At the rev-vdW-DF2 level, the reaction Ru(cymene)(tmm)* → Ru(cyclo[C(CH(CH3)2)CHCHC(CH2)CHCH])(tmm)* + H* on Ru(0001) precovered with 5.0 H per nm² (1.59 nm² cell, cymene: p-cymene, tmm: trimethylenemethane) (remark: this method missed its lab check on clean surfaces' barriers; the search may have missed a lower arrangement of the layer) shows an activation barrier from the adsorbed reactant of 0.26 eV and an energy of the transition state less that on the clean surface, both relative to the gas of 0.09 eV. According to PBEsol on r2SCAN geometries, aluminum diffusing by the vacancy mechanism in molybdenum phosphide (No. 187) (P-substitutional, in a pair with V_P, rich limits at Δμi = 0 or zero vacancy formation energy, whichever is reached first, without other compounds) (remark: the same calculation in r2SCAN missed its lab check; diffusion in real samples may be far faster) has an activation energy of diffusion with equilibrium vacancies (Mo-rich) of 3.62 eV and an activation energy of diffusion with equilibrium vacancies (P-rich) of 5.14 eV.